WMoS4 [P-6m2, hexagonal], temperature: 300; r2SCAN+rVV10; lattice thermal conductivity along c at 300 K by the Boltzmann equation in r2SCAN 1.61 W/(m K)
Ge4SiTe5 [R3m, rhombohedral], temperature: 300; r2SCAN+rVV10; lattice thermal conductivity along c at 300 K by the Boltzmann equation in r2SCAN 1.54 W/(m K)